According to r2SCAN meta-GGA, Fe₂Co₃Al in No. 65 has an equilibrium crystal shape (ECS) elongation of 1.01, an equilibrium crystal shape (ECS) flatness of 1.05, a mean specific surface energy of the Wulff polyhedron of 2.641 J/m^2, a ΔEf (5 nm particle) of -0.082 eV atom⁻¹ and a Wulff crystal sphericity of 0.94.
According to vdW-DF-cx, Ca₁₇PbGa₁₈Se₁₈S₂₇ in No. 156 has a calculated density of 3.78 g cm⁻³ and an energy above the convex hull of competing phases of 41 meV per atom.
According to DD-RSH-CAM with spin-orbit coupling, YIn₃N₄ in No. 8 has a theoretical bandgap difference (lowest direct − fundamental, DD-RSH-CAM) of 0.04 eV.
According to r2SCAN+rVV10, Sc₄SnTe₃ in No. 139 has a net spin moment of 0.0 μ_B/atom.